Simulation summary

In-Ga-O in the amorphous phase (In:Ga at. ratio 3:1), O atom (bonded to 2 In and 2 Ga; 3.68 Å from the defect) at an O vacancy (charge 0; the missing O was bonded to 4 In; nearest metals In at 1.7 Å, In at 2.2 Å, In at 2.4 Å, In at 2.8 Å and In at 3.3 Å); r²SCAN (remark: not checked against measurements; a learned potential made the glass; it may ionize in a larger cell; with the core hole its sign may differ); initial-state O 1s binding-energy shift (relative to its element's mean in the defect-free film): 0.78 eV; initial-state O 1s binding-energy shift (relative to the same atom without the defect): -0.14 eV
amorphous In-Zn oxide (In:Zn = 5:1), O atom (bonded to 3 In and 1 Zn; 3.47 Å from the defect) at two interstitial H from a split H2 (charge 0; as one H on metal and a hydroxyl; the metals nearest to either H are In at 1.8 Å, Zn at 2.3 Å, Zn at 2.4 Å, In at 2.8 Å and In at 2.8 Å); r²SCAN (remark: not checked against measurements; a learned potential made the glass; with the core hole its sign may differ); initial-state O 1s binding-energy shift (relative to its element's mean in the defect-free film): 0.46 eV; initial-state O 1s binding-energy shift (relative to the same atom without the defect): 0.10 eV
Ga-Zn-O in the amorphous phase (Ga:Zn at. ratio 1:1), O atom (bonded to 1 Ga and 2 Zn; 3.65 Å from the defect) at interstitial H (charge -1; as a hydroxyl; nearest metals Zn at 2.5 Å, Ga at 2.6 Å, Ga at 2.6 Å, Zn at 2.7 Å and Zn at 2.9 Å); r²SCAN (remark: not checked against measurements; a learned potential made the glass; metals trap two of the electrons; without the cell's charged background, about 0.2 eV higher per unit of positive charge; with the core hole its sign may differ); initial-state O 1s binding-energy shift (relative to its element's mean in the defect-free film): -0.21 eV; initial-state O 1s binding-energy shift (relative to the same atom without the defect): 0.03 eV
In-Zn-O in the amorphous phase (In:Zn at. ratio 1:2), O atom (bonded to 1 In and 3 Zn; 3.84 Å from the defect) at an O vacancy (charge +2; the missing O was bonded to 1 In and 3 Zn; nearest metals Zn at 2.3 Å, In at 2.4 Å, Zn at 2.8 Å, Zn at 2.9 Å and Zn at 3.0 Å); r²SCAN (remark: not checked against measurements; a learned potential made the glass; without the cell's charged background, about 0.2 eV higher per unit of positive charge; with the core hole its sign may differ); initial-state O 1s binding-energy shift (relative to its element's mean in the defect-free film): 0.35 eV; initial-state O 1s binding-energy shift (relative to the same atom without the defect): -0.15 eV
amorphous-phase Ga<sub>2</sub>O<sub>3</sub>, O atom (bonded to 3 Ga; 2.62 Å from the defect) at an O vacancy (charge 0; the missing O was bonded to 3 Ga; nearest metals Ga at 1.4 Å, Ga at 1.8 Å, Ga at 2.2 Å, Ga at 2.8 Å and Ga at 3.0 Å); r²SCAN (remark: not checked against measurements; a learned potential made the glass; with the core hole its sign may differ); initial-state O 1s binding-energy shift (relative to its element's mean in the defect-free film): 0.39 eV; initial-state O 1s binding-energy shift (relative to the same atom without the defect): 0.09 eV
amorphous indium gallium zinc oxide with an atomic ratio of In:Ga:Zn = 1:4:1, O atom (bonded to 2 In and 2 Zn; 2.68 Å from the defect) at interstitial H (charge -1; as a hydroxyl; nearest metals Ga at 2.4 Å, In at 2.4 Å, Ga at 2.5 Å, Zn at 2.6 Å and Ga at 2.7 Å); r²SCAN (remark: not checked against measurements; a learned potential made the glass; metals trap two of the electrons, and in HSE06 such forms are almost never as stable as charge +1; without the cell's charged background, about 0.2 eV higher per unit of positive charge; with the core hole its sign may differ); initial-state O 1s binding-energy shift (relative to its element's mean in the defect-free film): -0.41 eV; initial-state O 1s binding-energy shift (relative to the same atom without the defect): -0.38 eV
In-Ga-O in the amorphous phase (In:Ga at. ratio 2:1), O atom (of a hydroxyl; neighbours In at 2.09 Å (which has 4 O), In at 2.35 Å (7 O), In at 2.53 Å (6 O); H at 0.974 Å; 0.97 Å from the defect) at interstitial H (charge -1; as a hydroxyl; nearest metals Ga at 2.3 Å, In at 2.4 Å, In at 2.5 Å, In at 2.7 Å and In at 2.8 Å); r²SCAN (remark: not checked against measurements; a learned potential made the glass; it may ionize in a larger cell; metals trap two of the electrons, and in HSE06 such forms are almost never as stable as charge +1; without the cell's charged background, about 0.2 eV higher per unit of positive charge; with the core hole its sign may differ); initial-state O 1s binding-energy shift (relative to its element's mean in the defect-free film): 0.58 eV; initial-state O 1s binding-energy shift (relative to the same atom without the defect): 0.19 eV
amorphous indium gallium zinc oxide with an atomic ratio of In:Ga:Zn = 2:3:1, O atom (bonded to 1 In and 2 Ga; 2.95 Å from the defect) at interstitial H (charge -1; as a hydroxyl; nearest metals Ga at 2.3 Å, In at 2.8 Å, In at 2.8 Å, In at 2.9 Å and Ga at 2.9 Å); r²SCAN (remark: not checked against measurements; a learned potential made the glass; metals trap two of the electrons, and in HSE06 such forms are almost never as stable as charge +1; includes a lasting rearrangement of the glass; without the cell's charged background, about 0.2 eV higher per unit of positive charge; with the core hole its sign may differ); initial-state O 1s binding-energy shift (relative to its element's mean in the defect-free film): 0.39 eV; initial-state O 1s binding-energy shift (relative to the same atom without the defect): 0.12 eV
In-Zn-O in the amorphous phase (In:Zn at. ratio 1:1), O atom (neighbours Zn at 1.91 Å (which has 4 O), Zn at 1.91 Å (4 O), In at 2.11 Å (5 O); 3.05 Å from the defect) at interstitial H (charge -1; as H on metal; nearest metals Zn at 1.6 Å, Zn at 1.7 Å, In at 3.3 Å, Zn at 3.5 Å and In at 3.6 Å); r²SCAN (remark: not checked against measurements; a learned potential made the glass; usually not the lowest form at this charge; without the cell's charged background, about 0.2 eV higher per unit of positive charge; with the core hole its sign may differ); initial-state O 1s binding-energy shift (relative to its element's mean in the defect-free film): -0.40 eV; initial-state O 1s binding-energy shift (relative to the same atom without the defect): -0.46 eV
Ga-Zn-O in the amorphous phase (Ga:Zn at. ratio 1:5), O atom (bonded to 1 Ga and 3 Zn; to 1 Ga and 2 Zn without the defect; 2.94 Å from the defect) at an O vacancy (charge 0; the missing O was bonded to 1 Ga and 3 Zn; nearest metals Ga at 1.4 Å, Zn at 1.7 Å, Zn at 2.0 Å, Zn at 2.3 Å and Zn at 3.4 Å); r²SCAN (remark: not checked against measurements; a learned potential made the glass; with the core hole its sign may differ); initial-state O 1s binding-energy shift (relative to its element's mean in the defect-free film): 0.27 eV; initial-state O 1s binding-energy shift (relative to the same atom without the defect): 0.47 eV
InGaZnO<sub>4</sub> quenched into the amorphous state at 3 K ps⁻¹, O atom (of a hydroxyl; neighbours Zn at 2.08 Å (which has 3 O), In at 2.15 Å (6 O), In at 2.43 Å (6 O); H at 0.968 Å; 0.97 Å from the defect) at interstitial H (charge -1; as a hydroxyl; nearest metals Zn at 2.5 Å, In at 2.6 Å, In at 2.7 Å, In at 2.7 Å and In at 2.7 Å); r²SCAN (remark: not checked against measurements; a learned potential made the glass; metals trap two of the electrons, and in HSE06 such forms are almost never as stable as charge +1; includes a lasting rearrangement of the glass; without the cell's charged background, about 0.2 eV higher per unit of positive charge; with the core hole its sign may differ); initial-state O 1s binding-energy shift (relative to its element's mean in the defect-free film): 0.91 eV; initial-state O 1s binding-energy shift (relative to the same atom without the defect): 1.07 eV
Ga-Zn-O in the amorphous phase (Ga:Zn at. ratio 5:1), O atom (bonded to 2 Ga and 1 Zn; 2.82 Å from the defect) at an O vacancy holding one H (charge +1; as H on metal; the missing O was bonded to 2 Ga and 1 Zn; nearest metals Ga at 2.0 Å, Ga at 2.0 Å, Zn at 2.6 Å, Ga at 3.1 Å and Ga at 3.3 Å); r²SCAN (remark: not checked against measurements; a learned potential made the glass; without the cell's charged background, about 0.2 eV higher per unit of positive charge; with the core hole its sign may differ); initial-state O 1s binding-energy shift (relative to its element's mean in the defect-free film): -0.01 eV; initial-state O 1s binding-energy shift (relative to the same atom without the defect): 0.26 eV
In-Ga-O in the amorphous phase (In:Ga at. ratio 1:1), O atom (bonded to 2 In and 1 Ga; 2.96 Å from the defect) (the higher in shift of 2 such) at interstitial H (charge -1; as H on metal; nearest metals In at 1.8 Å, In at 2.0 Å, Ga at 3.1 Å, Ga at 3.5 Å and Ga at 3.7 Å); r²SCAN (remark: not checked against measurements; a learned potential made the glass; usually not the lowest form at this charge; without the cell's charged background, about 0.2 eV higher per unit of positive charge; with the core hole its sign may differ); initial-state O 1s binding-energy shift (relative to its element's mean in the defect-free film): -0.10 eV; initial-state O 1s binding-energy shift (relative to the same atom without the defect): -0.15 eV
amorphous indium gallium zinc oxide with an atomic ratio of In:Ga:Zn = 3:1:2, O atom (bonded to 3 In and 1 Zn; 2.88 Å from the defect) at interstitial H (charge -1; as H on metal; nearest metals Zn at 1.7 Å, In at 1.9 Å, In at 2.2 Å, In at 2.8 Å and In at 3.2 Å); r²SCAN (remark: not checked against measurements; a learned potential made the glass; usually not the lowest form at this charge; without the cell's charged background, about 0.2 eV higher per unit of positive charge; with the core hole its sign may differ); initial-state O 1s binding-energy shift (relative to its element's mean in the defect-free film): -0.06 eV; initial-state O 1s binding-energy shift (relative to the same atom without the defect): 0.24 eV
Ga-Zn-O in the amorphous phase (Ga:Zn at. ratio 1:2), O atom (bonded to 1 Ga and 3 Zn; to 1 Ga and 2 Zn without the defect; 3.88 Å from the defect) at interstitial H (charge -1; as H on metal; nearest metals Ga at 1.6 Å, Zn at 1.7 Å, Zn at 2.8 Å, Ga at 3.1 Å and Zn at 3.4 Å); r²SCAN (remark: not checked against measurements; a learned potential made the glass; usually not the lowest form at this charge; includes a lasting rearrangement of the glass; without the cell's charged background, about 0.2 eV higher per unit of positive charge; with the core hole its sign may differ); initial-state O 1s binding-energy shift (relative to its element's mean in the defect-free film): -0.13 eV; initial-state O 1s binding-energy shift (relative to the same atom without the defect): -0.34 eV
amorphous In-Ga oxide (In:Ga = 1:5), O atom (bonded to 1 In and 2 Ga; 2.54 Å from the defect) at interstitial H (charge -1; as a hydroxyl; nearest metals Ga at 2.5 Å, Ga at 2.5 Å, Ga at 2.6 Å, Ga at 2.6 Å and Ga at 3.0 Å); r²SCAN (remark: not checked against measurements; a learned potential made the glass; metals trap two of the electrons, and in HSE06 such forms are almost never as stable as charge +1; without the cell's charged background, about 0.2 eV higher per unit of positive charge; with the core hole its sign may differ); initial-state O 1s binding-energy shift (relative to its element's mean in the defect-free film): -0.07 eV; initial-state O 1s binding-energy shift (relative to the same atom without the defect): -0.35 eV